Formula, System, Functional, Remark, Result
"SiOCH model surface of methylated a-SiO2 (2.8 Si-CH3/nm², 1.4 OH/nm²)", "reaction O-H* + MoO2Br2 → O-MoO2Br* + HBr, cell footprint 1.45 nm², gas pressure set to 10 Pa", transition-state theory on HSE06-D3(BJ)//r²SCAN+rVV10, r2SCAN+rVV10 missed its lab check on sticking probabilities; one patch of a glass that a learned potential made; the slab may have a lower form, "log10 of the net rate per site in s⁻¹, ignoring competing reactions (150 °C) -1.2; log10 of the net rate per site in s⁻¹, ignoring competing reactions (250 °C) -1.2; log10 of the net rate per site in s⁻¹, ignoring competing reactions (350 °C) -1.2; log10 of the net rate per site in s⁻¹, ignoring competing reactions (450 °C) -1.2"
"amorphous Si3N4, surface groups: 4.3 NH2/nm² + 4.3 NH/nm²", "reaction N-H* + Ru(tmm)(CO)3 → N-Ru(CO)3(tmm·H)* (Ru(tmm)(CO)3 = tricarbonyl(trimethylenemethane)ruthenium) at a full inhibitor layer of benzotriazole (bound by benzotriazole + NH2* → C6H4N3* + NH3; 3.4 per nm²), cell footprint 1.16 nm², gas pressure set to 10 Pa", transition-state theory on HSE06-D3(BJ)//r²SCAN+rVV10, "not checked against measurements; a higher saddle may lie on the way; from a constrained structure, not a true saddle; its edge-sharing tetrahedra may be unusually reactive; one patch of a glass that a learned potential made; the product can fall back, so it assumes a further step that takes 1 s; the slab has a lower form; the true top may be higher; with estimated vibrations", "log10 of the net rate per site in s⁻¹, ignoring competing reactions (150 °C) -36.9; log10 of the net rate per site in s⁻¹, ignoring competing reactions (250 °C) -32.4; log10 of the net rate per site in s⁻¹, ignoring competing reactions (350 °C) -29.4"